First-principles data

When Si-O bond breaking by OH⁻(aq) in SiO2 modeled as a Si(OH)2F-OSiH3 cluster (with 2 extra explicit water molecules and 1 M etchant, via an associative route) is calculated with ωB97M-V/SMD//B3LYP-D4 (remark: this method missed its lab check), the gas-phase electronic part of the Gibbs energy barrier at 25 °C is 32.4 kJ/mol, the continuum solvation part of the Gibbs energy barrier at 25 °C is 15.0 kJ/mol, the zero-point part of the Gibbs energy barrier at 25 °C is -0.7 kJ/mol, the thermal enthalpy part of the Gibbs energy barrier at 25 °C is -5.5 kJ/mol and the entropic (-TΔS) part of the Gibbs energy barrier at 25 °C is 14.7 kJ/mol.